Computed values

harmonic transition-state theory on rev-vdW-DF2 run on *CH3CH2C(O)CCHC → *CH3CHC(O)CCHC + *H over Mo(110) (remark: this method missed its lab check on barriers) finished: log10 of the forward rate constant in s⁻¹ at 200 °C = 6.6, log10 of the forward rate constant in s⁻¹ at 300 °C = 7.7, log10 of the forward rate constant in s⁻¹ at 400 °C = 8.4, log10 of the reverse rate coefficient in s⁻¹ per surface site at 300 °C, for unit coverages of the reacting species = 5.5
harmonic transition-state theory on r2SCAN+rVV10//rev-vdW-DF2 run on reaction Ru(C6H6)(chd)* → Ru(chd)* + C6H6* on Ru(0001) precovered with 3.8 NH per nm², 1.59 nm² cell, chd: 1,3-cyclohexadiene (remark: the same calculation in rev-vdW-DF2 missed its lab check on clean surfaces' barriers; the path may rise further; only an estimate, as no saddle converged; may be too fast, as any rise to the separated fragments isn't counted) finished: log10 of the forward rate constant in s⁻¹ at 200 °C = 2.2, log10 of the forward rate constant in s⁻¹ at 300 °C = 4.0, log10 of the forward rate constant in s⁻¹ at 400 °C = 5.3
harmonic transition-state theory on RPBE//rev-vdW-DF2 run on COH(ads) → OH(ads) + C(ads) on Ir(211) finished: log10 of the forward rate constant in s⁻¹ at 200 °C = -3.6, log10 of the forward rate constant in s⁻¹ at 300 °C = -0.7, log10 of the forward rate constant in s⁻¹ at 400 °C = 1.3, log10 of the reverse rate coefficient in s⁻¹ per surface site at 300 °C, for unit coverages of the reacting species = 0.2
harmonic transition-state theory on r2SCAN+rVV10//rev-vdW-DF2 run on the reaction Al(CH3)Cl2* → AlCl2* + CH3* on Al/Co-terminated CoAl(110) (remark: the same calculation in rev-vdW-DF2 missed its lab check on barriers; the slab's lower magnetic state isn't used) finished: log10 of the forward rate constant in s⁻¹ at 200 °C = 9.0, log10 of the forward rate constant in s⁻¹ at 300 °C = 9.5, log10 of the forward rate constant in s⁻¹ at 400 °C = 9.9, log10 of the reverse rate coefficient in s⁻¹ per surface site at 300 °C, for unit coverages of the reacting species = 4.3, log10 γ at 300 °C, γ = reaction probability per gas-surface collision = 0.0
harmonic transition-state theory on r2SCAN+rVV10//rev-vdW-DF2 run on NiO(Me-amd)* → Ni(Me-amd)* + O* on Ni(111), Me-amd: N,N'-dimethylacetamidinate (remark: the same calculation in rev-vdW-DF2 missed its lab check on barriers) finished: log10 of the forward rate constant in s⁻¹ at 200 °C = 8.3, log10 of the forward rate constant in s⁻¹ at 300 °C = 9.1, log10 of the forward rate constant in s⁻¹ at 400 °C = 9.7, log10 of the reverse rate coefficient in s⁻¹ per surface site at 300 °C, for unit coverages of the reacting species = 11.6
harmonic transition-state theory on RPBE//rev-vdW-DF2 run on Ti(NH2)Br* → Ti(NH)Br* + H* on N/Ti-terminated TiN(100) (remark: the barrier may be too low, as DFT didn't follow the whole path) finished: log10 of the forward rate constant in s⁻¹ at 200 °C = 5.4, log10 of the forward rate constant in s⁻¹ at 300 °C = 6.7, log10 of the forward rate constant in s⁻¹ at 400 °C = 7.6, log10 of the reverse rate coefficient in s⁻¹ per surface site at 300 °C, for unit coverages of the reacting species = 10.3
harmonic transition-state theory on RPBE//rev-vdW-DF2 run on reaction CHC* → CH* + C* on Si-terminated hexagonal MoSi2(10-11) finished: log10 of the forward rate constant in s⁻¹ at 200 °C = -6.7, log10 of the forward rate constant in s⁻¹ at 300 °C = -3.2, log10 of the forward rate constant in s⁻¹ at 400 °C = -0.7, log10 of the reverse rate coefficient in s⁻¹ per surface site at 300 °C, for unit coverages of the reacting species = -2.0
harmonic transition-state theory on rev-vdW-DF2 run on the reaction CHCNC* → CHC* + CN* on Al/Ir-terminated IrAl(110) (remark: this method missed its lab check on barriers) finished: log10 of the forward rate constant in s⁻¹ at 200 °C = 10.6, log10 of the forward rate constant in s⁻¹ at 300 °C = 11.1, log10 of the forward rate constant in s⁻¹ at 400 °C = 11.5, log10 of the reverse rate coefficient in s⁻¹ per surface site at 300 °C, for unit coverages of the reacting species = 7.1